Simulation summary

H-terminated Si(110) (apart from the reaction site), band of the twist of SiH2 bonded to two Si (mixed with the rock of SiH3 bonded to Si; one mode per cell) at the reacting site before the step Si2H5* → SiH* + SiH4(g) (at two bonded surface atoms (Si-Si2H5 and Si-H)), 1.3 nm² supercell; PBEsol (remark: not checked against measurements; rough, from few k-points); in-plane IR intensity per cell (x + y): 28 km/mol
β-Si3N4(0001) with 6.0 NH2 and 6.0 NH per nm², band of the rock of CH3 bonded to C (the higher in wavenumber of 2 such; 2 modes per cell) at the reacting site after the step N-H* + Hf(MeCp)2Me(OMe) → N-Hf(MeCp)2(OMe)* + CH4, 1.5 nm² cell; PBEsol (remark: not checked against measurements; the product may have lower forms; rough, from few k-points); in-plane IR intensity per cell (x + y): 8.9 km/mol
hydroxylated α-cristobalite SiO2(101) (single silanols, 4.9 OH/nm²), band of the bend of OH bonded to Si (the 2nd highest in wavenumber of 3 such; one mode per cell) at the reacting site after the step O-H* + SiMe2(NMe2)2 → O-SiMe2(NMe2)* + HNMe2, 1.6 nm² supercell; PBEsol (remark: not checked against measurements; the product may have lower forms); infrared intensity per cell for polarization perpendicular to the surface: 19 km/mol
α-Al2O3(0001) (hydroxylated, bridging OH: 15.3 nm⁻²), band of the O-H stretch of hydrogen-bonded OH bonded to two Al (2 modes per cell) at the reacting site before the step O-H* + HfCl4 → O-HfCl3* + HCl, 1.4 nm² supercell; rev-vdW-DF2 (remark: not checked against measurements); infrared intensity per cell for polarization perpendicular to the surface: 0.4 km/mol